Computed values

TiCu (Amm2), uniaxial strain ∥ [100]: -2%; r²SCAN; longest distance from Cu to its first shell of neighbours: 2.873 Å; mean transverse strain: 0.682 %
Mn2Cu3 (C2/m), (001) biaxial strain, ε = +3%; PBEsol; longest distance from Cu to its first shell of neighbours: 2.757 Å; strain normal to the (001) plane: -3.556 %
Cu2ScAlO4 (C2/m), uniaxial strain ∥ [010]: +0.5%; r²SCAN; longest distance from Cu to its first shell of neighbours: 1.847 Å; mean transverse strain: -0.097 %
Ru2CuNi (Pmmm); PBEsol; longest distance from Cu to its first shell of neighbours: 2.611 Å
Cu3Sn (Pmmn); PBE (remark: doubtful); longest distance from Cu to its first shell of neighbours: 3.023 Å
CuInW2O8 (C2/c), (001) biaxial strain, ε = -1%; PBEsol; longest distance from Cu to its first shell of neighbours: 2.262 Å; strain normal to the (001) plane: 0.811 %
CuP2 (P21/c), +1.6% uniaxial strain along [010]; PBEsol; longest distance from Cu to its first shell of neighbours: 2.437 Å
Cu2SiP2 (Pmmm), at 10 GPa; r²SCAN; longest distance from Cu to its first shell of neighbours: 2.567 Å; change in volume: -8.198 %